Calculated properties

Formula & Symmetry & System & Theory & Result \\
\hline
wulfenite (PbMoO4) & I41/a & - & HSE & computed bandgap 3.75 eV \\
HgZr4N3 & P63/mmc & (10-12) surface & GGA-PBEsol & surface energy 1.95 J/m^2 \\
Pt₈Zn intermetallic & I4/mmm & - & r²SCAN & ρ_calc 19.92 g/cc; energy relative to the most stable decomposition products 9 meV atom⁻¹; cohesive energy of the solid 5.39 eV atom⁻¹; N(E_F) 0.86 per eV per atom \\
TaS₂Cl₂ & P1̄ & - & G0W0 with spin-orbit coupling & computed bandgap 3.12 eV \\
Cd₂ZnTeSe₂ & P3m1 & - & HSE & computed bandgap 0.81 eV \\
Li3AlN2 & Ia-3 & - & r²SCAN+rVV10 & magnetic moment 0.00 μ_B/atom \\
NaLi₄CuAs₂ (sodium lithium copper arsenide) & R3m & - & r²SCAN & computed bandgap 1.06 eV \\
NaCu₃O₄ (sodium copper oxide) & Pm3̄n & - & r²SCAN+U+rVV10 & largest atomic magnetic moment 0.44 Bohr magnetons; volume magnetization μ_0M 0.00 T; absolute value of the spin polarization at E_F 0.00 %; ferromagnetic stabilization energy relative to the lowest competing magnetic order -24.9 meV per magnetic atom \\